| Crystal | System | Method | Remark | Result |
|---|---|---|---|---|
| gaseous SnCl(OH) | name: chloro(hydroxo)tin | binary-encounter-Bethe (BEB) theory on G0W0 levels//ωB97X-D3(BJ) | this method missed its lab check | maximum total electron-impact ionization cross section 9.51 Å² |
| gaseous MoCl3(NCMe)2 | name: bis(acetonitrile)trichloromolybdenum | binary-encounter-Bethe (BEB) theory on G0W0 levels//ωB97X-D3(BJ) | not checked against measurements | maximum total electron-impact ionization cross section 31.8 Å²; electron energy at which the ionization cross section peaks 68 eV |
| gaseous PF2Cl | name: chlorodifluorophosphine | binary-encounter-Bethe (BEB) theory on Hartree-Fock orbitals with an ωB97M-V threshold | this method missed its lab check | maximum total electron-impact ionization cross section 7.23 Å² |
| gaseous InOI | name: iodooxoindium | binary-encounter-Bethe (BEB) theory on Hartree-Fock orbitals with an ωB97M-V threshold | this method missed its lab check | maximum total electron-impact ionization cross section 10.6 Å² |
| gaseous Mn(MeCp) | name: (methylcyclopentadienyl)manganese | binary-encounter-Bethe (BEB) theory on G0W0 levels//ωB97X-D3(BJ) | not checked against measurements | maximum total electron-impact ionization cross section 18.8 Å²; electron energy at which the ionization cross section peaks 72 eV |
| gaseous Si(nBu)F3 | name: butyltrifluorosilane | binary-encounter-Bethe (BEB) theory on G0W0 levels//ωB97X-D3(BJ) | this method missed its lab check | maximum total electron-impact ionization cross section 16.5 Å² |
| gaseous ZnMe(SiMe3) | name: methyl(trimethylsilyl)zinc | binary-encounter-Bethe (BEB) theory on Hartree-Fock orbitals with an ωB97M-V threshold | this method missed its lab check | maximum total electron-impact ionization cross section 18.4 Å² |
| gaseous Ti(NMe2)3(O2CH) | name: tris(dimethylamido)(formato)titanium | binary-encounter-Bethe (BEB) theory on Hartree-Fock orbitals with an ωB97M-V threshold | not checked against measurements | maximum total electron-impact ionization cross section 30.6 Å²; electron energy at which the ionization cross section peaks 80 eV |